{"formula": "BN", "case": "struck N lattice atom, hexagonal BN structure, bonded to 3 B, 192-atom cell at 0 K, at r2SCAN+rVV10's lattice, kicked about 3° off [10-10], 57° from pointing at a bonded neighbour, on a line that passes 0.1 Å from the B atom 2.9 Å ahead, one trajectory after a recoil of 32.6 eV", "xc": "r2SCAN molecular dynamics", "number of B lattice sites left unoccupied": 0.00, "number of N lattice sites left unoccupied": 1, "final count of defect atoms (interstitials + shifted atoms + antisites)": 2, "like-atom replacement count": 0.00, "final PKA distance d_final from its starting site [Å]": 2.6}